Computed values

Task: estimate the HISS+SOC result for stannite Cu2ZnSiTe4 [I-42m] ((100)-plane biaxial strain: -2.4%).
Answer: cell volume per atom 26.0 Å3/atom

Q: What does HSE12 give for FeTaTeSe2 [Pm] (remark: not the ground state)?
A: The net magnetic moment μ is 0.60 μ_B/atom.

Q: What does DFT-PBEsol give for Al2SSe2 [Imm2] (on the lattice of Ga2SSe2)?
A: The wavenumber of the lowest-lying optical phonon at the Brillouin zone centre (negative if imaginary) is 85.50 1/cm.

Task: estimate the PET-MAD-S 1.6 (machine-learned potential) result for Al5P2SbAs2 [C2].
Answer: G_Hill 39.88 GPa, Young's modulus (Voigt–Reuss–Hill average) 99.80 GPa, highest Γ-point phonon frequency of the simulation cell 403.0 1/cm, Al5P2As3–Al5P2Sb3 mixing energy (C2 endmembers as reference) 13.72 meV per atom, polycrystalline Poisson's ratio ν (Hill average) 0.251 and theoretical Vickers hardness (H_v, empirical model) 6.021 GPa

Q: What does PET-OMAD-S (machine-learned potential) give for HgCuSe2 [P3m1]?
A: The wavenumber of the lowest-lying optical phonon at the Brillouin zone centre (negative if imaginary) is 18.39 1/cm.

Task: estimate the DFT-PBEsol result for CsTlBr2 [R-3m].
Answer: C33 20.69 GPa, C44 12.10 GPa, polycrystalline Poisson's ratio ν (Hill average) 0.328, polycrystalline longitudinal sound velocity 2.217 km s⁻¹, S-wave velocity of the polycrystalline material 1.123 km s⁻¹ and Debye temperature Θ_D from the average sound velocity 109.1 K

Q: What does MACE-MPA-0 (machine-learned potential) give for Ca2Zn3Si [R-3m]?
A: The wavenumber of the lowest-lying optical phonon at the Brillouin zone centre (negative if imaginary) is 97.55 1/cm.

Q: What does PET-MAD-S 1.6 (machine-learned potential) give for Nb2Pd [Fmmm] ((100) plane strained biaxially by +1%, remaining dimensions unchanged)?
A: The wavenumber of the lowest-lying optical phonon at the Brillouin zone centre (negative if imaginary) is 69.04 1/cm.

Task: estimate the SevenNet-0+D3(BJ) (machine-learned potential) result for NaAuF6 [R-3].
Answer: E_form -1.36 eV/atom

Task: estimate the r2SCAN+rVV10 result for Cs2BaSrBi2 [P-4m2].
Answer: cell volume per atom 51.6 Å3/atom

Q: What does DFT-r2SCAN give for CsAuZnTe2 [Cmme]?
A: The ρ_calc is 6.149 g cm⁻³, the nearest-neighbor distance averaged over all atoms is 2.893 Å, the length of lattice vector a is 6.706 Å, the lattice constant b is 14.57 Å, the c-axis lattice parameter is 7.192 Å and the mean interatomic distance between zinc and its 4 nearest neighbouring atoms is 2.688 Å.

Q: What does PET-MAD-S 1.6 (machine-learned potential) give for NaAgYInI6 [R3] ((0001)-plane biaxial strain: -2%)?
A: The wavenumber of the lowest-lying optical phonon at the Brillouin zone centre (negative if imaginary) is 28.80 1/cm.